First-principles data

gaseous CoO(OH), name: hydroxooxocobalt by binary-encounter-Bethe (BEB) theory on Hartree-Fock orbitals with an ωB97M-V threshold (remark: not checked against measurements; its ionization threshold is unsure; Hartree-Fock's electronic state may differ from DFT's) → electron-impact TICS at 12 eV 0.0415 Å², electron-impact TICS at 15 eV 0.417 Å², electron-impact TICS at 20 eV 1.44 Å², electron-impact TICS at 30 eV 3.15 Å², electron-impact TICS at 50 eV 4.92 Å², electron-impact TICS at 70 eV 5.62 Å²
gaseous WOCl4(C2H4), name: tetrachloro(ethylene)oxotungsten by binary-encounter-Bethe (BEB) theory on Hartree-Fock orbitals with an ωB97M-V threshold (remark: not checked against measurements; Hartree-Fock's electronic state may differ from DFT's) → electron-impact TICS at 12 eV 0.172 Å², electron-impact TICS at 15 eV 1.79 Å², electron-impact TICS at 20 eV 6.50 Å², electron-impact TICS at 30 eV 13.6 Å², electron-impact TICS at 50 eV 19.7 Å², electron-impact TICS at 70 eV 21.1 Å²
gaseous FeO(OH), name: hydroxooxoiron by binary-encounter-Bethe (BEB) theory on Hartree-Fock orbitals with an ωB97M-V threshold (remark: not checked against measurements; its ionization threshold is unsure; Hartree-Fock's electronic state may differ from DFT's; a ground state's spin is unsure) → electron-impact TICS at 12 eV 0.0375 Å², electron-impact TICS at 15 eV 0.482 Å², electron-impact TICS at 20 eV 1.56 Å², electron-impact TICS at 30 eV 3.34 Å², electron-impact TICS at 50 eV 5.14 Å², electron-impact TICS at 70 eV 5.82 Å²
gaseous AsH3, name: arsine by binary-encounter-Bethe (BEB) theory on Hartree-Fock orbitals with an ωB97M-V threshold (remark: not checked against measurements) → electron-impact TICS at 12 eV 0.297 Å², electron-impact TICS at 15 eV 1.10 Å², electron-impact TICS at 20 eV 2.54 Å², electron-impact TICS at 30 eV 4.22 Å², electron-impact TICS at 50 eV 5.22 Å², electron-impact TICS at 70 eV 5.19 Å²
gaseous RhCl3, name: rhodium trichloride by binary-encounter-Bethe (BEB) theory on Hartree-Fock orbitals with an ωB97M-V threshold (remark: not checked against measurements; Hartree-Fock's electronic state may differ from DFT's; a ground state's spin is unsure) → electron-impact TICS at 12 eV 0.390 Å², electron-impact TICS at 15 eV 1.80 Å², electron-impact TICS at 20 eV 5.03 Å², electron-impact TICS at 30 eV 9.36 Å², electron-impact TICS at 50 eV 13.0 Å², electron-impact TICS at 70 eV 13.7 Å²
gaseous InF3(thf), name: trifluoro(tetrahydrofuran)indium by binary-encounter-Bethe (BEB) theory on Hartree-Fock orbitals with an ωB97M-V threshold (remark: not checked against measurements) → electron-impact TICS at 12 eV 0.0376 Å², electron-impact TICS at 15 eV 0.363 Å², electron-impact TICS at 20 eV 2.83 Å², electron-impact TICS at 30 eV 7.89 Å², electron-impact TICS at 50 eV 13.5 Å², electron-impact TICS at 70 eV 15.5 Å²
gaseous SiH2FBr, name: bromofluorosilane by binary-encounter-Bethe (BEB) theory on Hartree-Fock orbitals with an ωB97M-V threshold (remark: not checked against measurements) → electron-impact TICS at 12 eV 0.120 Å², electron-impact TICS at 15 eV 1.02 Å², electron-impact TICS at 20 eV 2.80 Å², electron-impact TICS at 30 eV 5.43 Å², electron-impact TICS at 50 eV 7.51 Å², electron-impact TICS at 70 eV 7.92 Å²
gaseous MoO2Cl(OH), name: chloro(hydroxo)dioxomolybdenum by binary-encounter-Bethe (BEB) theory on Hartree-Fock orbitals with an ωB97M-V threshold (remark: not checked against measurements; Hartree-Fock's electronic state may differ from DFT's) → electron-impact TICS at 12 eV 0.0393 Å², electron-impact TICS at 15 eV 0.675 Å², electron-impact TICS at 20 eV 2.68 Å², electron-impact TICS at 30 eV 6.07 Å², electron-impact TICS at 50 eV 9.27 Å², electron-impact TICS at 70 eV 10.3 Å²